Calculated properties

- an extra N atom in amorphous Ta50N32O18, mean over cells, without zero-point energy: r2SCAN (remark: not checked against measurements; a site's energy may be too low, if the glass itself settled; a most stable site has a host atom moved to another place, and a lower one may have been missed; a cell of the glass isn't fully settled; the settled glass's own saddles weren't calculated, which makes the barrier unsure; an unconverged hop may be higher; exchange with the host's own atoms wasn't searched, and may be easier; for H in metallic glasses such barriers are mostly above the measured ones; a learned potential made the glass) diffusion activation energy 2.69 eV
- single O atom inserted into amorphous TiB2, average over simulation cells, zero-point energy not included: RPBE on rescaled r2SCAN geometries (remark: not checked against measurements; the glass itself settled at a site, which makes this unsure; the glass itself settled at a saddle, which makes this unsure; a most stable site has a host atom moved to another place, and a lower one may have been missed; an unconverged hop may be higher; a lower path may have been missed; for H in metallic glasses such barriers are mostly above the measured ones; a learned potential made the glass) diffusion activation energy 3.35 eV
- single Br atom inserted into amorphous Ti35Si22N43, in one cell, at the highest saddle of the easiest endless path, with nearby atoms Ti 2.40, Ti 2.42, Ti 2.44, N 2.57, Ti 2.59, N 2.71, Ti 2.74 Å away, without zero-point energy: PBEsol on rescaled r2SCAN geometries (remark: not checked against measurements; a site's energy may be too low, if the glass itself settled; a saddle's energy may be too low, if the glass itself settled; a most stable site has a host atom moved to another place, and a lower one may have been missed; for H in metallic glasses such barriers are mostly above the measured ones; a learned potential made the glass) diffusion activation energy 4.85 eV
- single F atom inserted into amorphous W4N, single cell, highest saddle point on the lowest-barrier percolation path, W neighbors at 2.05, 2.07 and 2.50 Å, no ZPE correction: PBEsol on rescaled r2SCAN geometries (remark: not checked against measurements; a most stable site has a host atom moved to another place, and a lower one may have been missed; an unconverged hop may be higher; for H in metallic glasses such barriers are mostly above the measured ones; a learned potential made the glass) diffusion activation energy 2.49 eV
- single F atom inserted into amorphous Ta36Si14N50, average over simulation cells, zero-point energy not included: PBEsol on rescaled r2SCAN geometries (remark: not checked against measurements; a cell of the glass isn't fully settled; the settled glass's own saddles weren't calculated, which makes the barrier unsure; a most stable site has a host atom moved to another place, and a lower one may have been missed; for H in metallic glasses such barriers are mostly above the measured ones; a learned potential made the glass) diffusion activation energy 2.45 eV
- single Cl atom inserted into amorphous W2N, in one cell, at the highest saddle of the easiest endless path, with nearby atoms W 2.38, W 2.39, W 2.46, N 2.54, N 2.58, N 2.63, W 2.84, W 2.89, W 2.97 Å away, without zero-point energy: PBEsol on rescaled r2SCAN geometries (remark: not checked against measurements; the glass itself settled at a site, which makes this unsure; a cell of the glass isn't fully settled; the settled glass's own saddles weren't calculated, which makes the barrier unsure; a most stable site has a host atom moved to another place, and a lower one may have been missed; an unconverged hop may be higher; for H in metallic glasses such barriers are mostly above the measured ones; a learned potential made the glass) diffusion activation energy 3.85 eV
- an extra S atom in amorphous WSi2, mean over cells, without zero-point energy: PBEsol on rescaled r2SCAN geometries (remark: not checked against measurements; a most stable site has a host atom moved to another place, and a lower one may have been missed; for H in metallic glasses such barriers are mostly above the measured ones; a learned potential made the glass) diffusion activation energy 3.22 eV
- single B atom inserted into amorphous TaN, in one cell, at the highest saddle of the easiest endless path, with nearby atoms N 2.02, N 2.09, Ta 2.14, Ta 2.20, Ta 2.21, Ta 2.36, Ta 2.43 Å away, without zero-point energy: RPBE on rescaled r2SCAN geometries (remark: not checked against measurements; a most stable site has a host atom moved to another place, and a lower one may have been missed; for H in metallic glasses such barriers are mostly above the measured ones; a learned potential made the glass) diffusion activation energy 2.82 eV
- an extra Br atom in amorphous Ta2N, in one cell, at the highest saddle of the easiest endless path, with nearby atoms Ta 2.53, Ta 2.59, Ta 2.61, Ta 2.64, Ta 2.72, Ta 2.78, Ta 2.84 Å away, without zero-point energy: PBEsol on rescaled r2SCAN geometries (remark: not checked against measurements; a cell of the glass isn't fully settled; the settled glass's own saddles weren't calculated, which makes the barrier unsure; a most stable site has a host atom moved to another place, and a lower one may have been missed; for H in metallic glasses such barriers are mostly above the measured ones; a learned potential made the glass) diffusion activation energy 3.20 eV
- single O atom inserted into amorphous W2N, single cell, highest saddle along the lowest-barrier percolating path, neighbours W at 1.92, 1.94, 2.19, 2.23 Å, no ZPE: RPBE on rescaled r2SCAN geometries (remark: not checked against measurements; a site's energy may be too low, if the glass itself settled; a cell of the glass isn't fully settled; the settled glass's own saddles weren't calculated, which makes the barrier unsure; a most stable site has a host atom moved to another place, and a lower one may have been missed; for H in metallic glasses such barriers are mostly above the measured ones; a learned potential made the glass) diffusion activation energy 3.41 eV